At the HSE06 hybrid DFT level, a (100)-oriented LaRhPdGa2 surface (P4/nmm, No. 129) (thickness t = 4.3 Å) shows a computed E_gap of 0.00 eV. According to r2SCAN meta-GGA, a (010)-oriented BaAs3 surface (P2_1/c, No. 14) (thickness t = 15.7 Å) has a specific surface energy of 0.47 J/m². According to MACE-MPA-0 (machine-learned potential), the (010) surface of Ca7Pd2Au2 (Imm2) (7.6 Å film) has a specific surface energy of 0.59 J/m². At the r2SCAN+rVV10 level, La3CePt16In4 (P-43m) shows a cell volume per atom of 18.6 Å^3/atom. At the HSE06 hybrid DFT level, ordered CsPbI1.5Br1.5 (Pmc2_1, No. 26) shows a crystallographic density D_x of 4.912 g/cm³, an avg. NN distance r_NN of 3.234 Å, an a of 4.733 Å, a unit-cell parameter b of 17.58 Å, a lattice constant c of 10.57 Å and an average Br nearest-neighbor distance of 3.022 Å. At the optB88-vdW level, Sr2In (P31m, No. 157) shows a N(E) within ~0.4 eV of E_F of 0.956 states/eV per atom. According to LDA (VWN), the neutral point defect Al(Sc) in ScMn2Al5 (I4/mmm, No. 139) (supercell size: 32 atoms) has a N(E) within ~0.4 eV of E_F of 0.578 states/eV per atom, a spin polarisation of the electronic states near the Fermi level of -18.68 %, a net magnetic moment of the simulation cell (spin only) of 18.55 μB and a largest on-site spin moment of 2.382 μB. According to r2SCAN meta-GGA, the (110) surface of Ca2Ta2O7 (C2/m) (10.9 Å film) has an electron affinity χ of 2.12 eV.